Simulation summary

Mo2ZrS4Te2 in P-3m1 / HSE06 / calculated bandgap energy 0.00 eV
MgBeCd4Se6 in P3m1 / HSE06 / calculated bandgap energy 1.84 eV
A15 Nb3Si, biaxial ε∥ = +2.4%, (111) plane / HSE06 / calculated bandgap energy 0.00 eV [observed: unstrained Nb3Si (A15, Pm-3n): band gap = 0 eV (a metal, no gap)]
MgLa2TaO6 in R-3 / mBEEF (remark: doubtful: a missing or small moment may come from starting with too little spin, or none) / calculated bandgap energy 0.00 eV
Mg2NiCu3 in R-3m / TASK / calculated bandgap energy 0.00 eV
V6MnCo in Cmmm, at 5 GPa / r2SCAN / calculated bandgap energy 0.00 eV
Ba2Ag4Sn3Bi in P-4m2 / vdW-DF-cx / calculated bandgap energy 0.00 eV
YSc2In2N5 in R3m / r2SCAN / calculated bandgap energy 1.13 eV
Ca4Ni4Si3Ge in R3, (0001)-plane biaxial strain: +4.5%, cell clamped out of plane / HSE06 / calculated bandgap energy 0.00 eV
CuTeAsSe in R3m / PBEsol / calculated bandgap energy 0.25 eV
molybdenum monoboride (MoB) in I41/amd / r²SCAN+rVV10+SOC / calculated bandgap energy 0.00 eV [observed: band gap = 0 eV (α, metallic, no gap)]
DyCuNiGe2 in I-4m2, uniaxial strain ∥ [100]: -4.5% / PBEsol / calculated bandgap energy 0.00 eV
Zr5TaRu8Ga2 in P2/m, biaxial ε∥ = +2.4%, (100) plane / HSE06 / calculated bandgap energy 0.00 eV
SiPdGe in Pnma / LDA / calculated bandgap energy 0.00 eV
Na8SF6 in R-3, with the lattice vectors of Ag8SF6 / HSE06 / calculated bandgap energy 4.12 eV
PbMn2F6 in P-31m, magnetic ordering: ferromagnetic / SCAN+rVV10 / calculated bandgap energy 2.44 eV
TaTiCo2 in Pmmm, P4/mmm order / PBEsol / calculated bandgap energy 0.00 eV
SrLaPSe in R3m / PBEsol+D3(BJ) / calculated bandgap energy 0.93 eV
CsBiTe2 in R3m / GW (G0W0@r²SCAN) / calculated bandgap energy 1.75 eV
Y3AgO in P4/mbm / v2-sregTM / calculated bandgap energy 0.00 eV
Na2BaSrB2O6 in Cm / r²SCAN+D3(BJ) / calculated bandgap energy 4.34 eV
Ni5Cu7 in Cmmm / HSE12s / calculated bandgap energy 0.00 eV
C5H4Br2OS2 in C2/c, at 4 GPa / GW (G0W0@PBE) / calculated bandgap energy 3.58 eV
MnPd8 in I4/mmm / HSE06 / calculated bandgap energy 0.00 eV
K2MgCl2I2 in I4/mmm, external pressure of 1.5 GPa / GW (G0W0@PBEsol) / calculated bandgap energy 6.10 eV
silica (SiO2) in P21/c / LDA / calculated bandgap energy 5.55 eV [observed: SiO2 (amorphous, fused silica): band gap = 8.9 eV]
magnesium germanium arsenide (MgGeAs2) in I-42d / GW (G0W0@HSE06) / calculated bandgap energy 1.88 eV
cytosine monohydrate (C4H7N3O2) in P21/c / HSE06+D3 / calculated bandgap energy 4.62 eV
Tl4Se5Te in I4/m, at 2 GPa / SCAN / calculated bandgap energy 0.00 eV
La2Fe17 in R-3m, biaxial ε∥ = -1%, (0001) plane / HSE06 / calculated bandgap energy 0.00 eV
Cu2SnTe3 in Imm2 / HSE12s (remark: doubtful) / calculated bandgap energy 0.34 eV
NiB4 in R-3m, biaxial ε∥ = +1.6%, (0001) plane / HSE06 / calculated bandgap energy 0.00 eV